Simulation summary

SrFe2HfO6 (space group R3, #146)
functional: MACE-MPA-0 (machine-learned potential)
remark: without LO-TO splitting
ω_max(Γ): 617 cm⁻¹

Cu2Co2N (space group P4/mmm, #123)
functional: PET-OMat-S (machine-learned potential)
remark: without LO-TO splitting
ω_max(Γ): 652 cm⁻¹